1. Np2Rh2In [P4/mbm], (100) surface, 3.7 Å film: DFT-LDA (remark: doubtful: differences from other cells or methods may come from unequal k-meshes, smearings or other settings) highest spin moment of any atom 3.369 Bohr magnetons
2. SrMnF6 [R-3m], (11-20) surface, 10.7 Å film: r2SCAN+rVV10 highest spin moment of any atom 2.556 Bohr magnetons
3. Fe2P2O7 [C2/m]: DFT (r2SCAN) highest spin moment of any atom 3.691 Bohr magnetons
4. PrNiON [Pmmm, #47]: hybrid DFT (HSE06) highest spin moment of any atom 1.887 Bohr magnetons
5. MnPbTeO₆ [P312, #149]: optB86b-vdW+U (remark: not the ground state) highest spin moment of any atom 3.095 Bohr magnetons
6. MgMn₂F₆(0001) surface [R3̄, #148], 10.1 Å thin film: r2SCAN+rVV10 highest spin moment of any atom 4.414 Bohr magnetons
7. MnS₂ [Pm, #6]: hybrid DFT (HSE06) highest spin moment of any atom 3.301 Bohr magnetons; vs expt.: MnS2 (pyrite, Pa-3): ordered moment 5 μB (for Mn)
8. Zr₅Fe₄Co(110) surface [P4/mmm, #123], 6.6 Å thin film: r2SCAN+rVV10 highest spin moment of any atom 2.571 Bohr magnetons